We ran TASK on vacant P site near the interface of pseudomorphic In0.5Ga0.5P on GaAs(001) (0.7 Å into In0.5Ga0.5P from interface 1, local environment 3 Ga + 1 In) (remark: one site in one model; one charge is only metastable; the same calculation in HSE06 missed its lab check) and found that its ε(+3/+2) − E_VBM, GaAs is -0.34 eV, its ε(+3/+1) − E_VBM, GaAs is -0.50 eV and its ε(+2/+1) − E_VBM, GaAs is -0.67 eV. When interstitial H near the interface of HfO2 on Ga-terminated GaAs(001) (2.5 Å into the GaAs from interface 2, the lower cation-terminated (001) face of GaAs against HfO2, bonded to 1 As at charge +1, bonded to 1 Ga at charge -1) is calculated with TASK (remark: one site in one model; a metastable level in HSE06; the same calculation in HSE06 missed its lab check), the ε(+1/0) − E_VBM, GaAs is 1.10 eV and the ε(0/-1) − E_VBM, GaAs is 0.18 eV. When an O vacancy carrying 2 added H near the interface of an Al2O3 layer on Ga-terminated GaAs(001) (0.1 Å into the amorphous Al2O3 from interface 1, the upper cation-terminated (001) face of GaAs against Al2O3) is calculated with r2SCAN meta-GGA (remark: one site in one model; a metastable level in HSE06; the passivant doesn't stay bonded at the defect; includes a wider rearrangement of the stack; the same calculation in HSE06 missed its lab check), the ε(+4/+3) − E_VBM, GaAs is 0.36 eV. We ran HSE06 hybrid DFT on V_As near the interface of coherently strained Al0.25Ga0.75As on GaAs(001) (3.5 Å from interface 1 on the GaAs side, site with 4 Ga neighbors) (remark: one site in one model; one charge is only metastable; this method missed its lab check) and found that its ε(+3/+1) − E_VBM, GaAs is -0.07 eV, its energy from the +3/+1 defect transition level up to the GaAs CBM is 1.32 eV, its ε(+3/+1) − E_VBM, Al0.25Ga0.75As is 0.07 eV, its energy from the +3/+1 defect transition level up to the Al0.25Ga0.75As CBM is 1.50 eV, its ε(+2/+1) − E_VBM, GaAs is -0.23 eV and its energy from the +2/+1 defect transition level up to the GaAs CBM is 1.48 eV.